GGA-PBEsol run on Fr2Tl2I3Br (Pm) finished: bulk modulus = 14 GPa
GGA-PBEsol run on SrMgPt2Ga4 (#38) finished: bulk modulus = 80 GPa
GGA-PBEsol run on Ti2CuAl3 (P3m1) finished: bulk modulus = 106 GPa
SevenNet-l3i5+D3(BJ) (machine-learned potential) run on ordered Mg0.5Zn0.5PbBr4 (#12) finished: bulk modulus = 17 GPa
HSE06 hybrid DFT run on TaPt (#129) finished: bulk modulus = 255 GPa
SevenNet-0 (machine-learned potential) run on LaMn2GeSi (#107) finished: bulk modulus = 95 GPa
MACE-MPA-0 (machine-learned potential) run on Sr3SeTe2 (#164) finished: bulk modulus = 35 GPa
PET-OMAD-S (machine-learned potential) run on YSc2Al3N6 (#156) finished: bulk modulus = 214 GPa
GGA-PBEsol run on TaV4CN4 (#156) finished: bulk modulus = 342 GPa
PET-MAD-S 1.6 (machine-learned potential) run on CaTaN2 (#166) finished: bulk modulus = 208 GPa
SevenNet-l3i5 (machine-learned potential) run on RbAuS2 (#127) finished: bulk modulus = 22 GPa
GGA-PBEsol run on AgHfSb (P4/nmm) finished: bulk modulus = 79 GPa
PET-OMAD-S (machine-learned potential) run on CaAl2Te4 (#66) finished: bulk modulus = 27 GPa
DFT-LDA run on Zr4C3P (#221) finished: bulk modulus = 213 GPa
r2SCAN meta-GGA run on Nb5Pt (Cmmm) finished: bulk modulus = 199 GPa
PET-OMAD-S (machine-learned potential) run on BaAs2B2O7 (#155) finished: bulk modulus = 87 GPa
GGA-PBEsol run on TiRu2NiAl2 (#65) finished: bulk modulus = 210 GPa
GGA-PBEsol run on TiSiC2 (#115) finished: bulk modulus = 190 GPa
SevenNet-0 (machine-learned potential) run on CaNiC (#131) finished: bulk modulus = 122 GPa
r2SCAN meta-GGA run on Sr2IrCd (Cm) finished: bulk modulus = 24 GPa
DFT-LDA run on CoAl2 (#225) finished: bulk modulus = 132 GPa
PET-OMAD-S (machine-learned potential) run on Pd2Si (I4/mmm) finished: bulk modulus = 174 GPa
rVV10 run on TaZr2S5Se (P3m1) finished: bulk modulus = 45 GPa
MACE-MPA-0 (machine-learned potential) run on TaTiW6 (#123) finished: bulk modulus = 314 GPa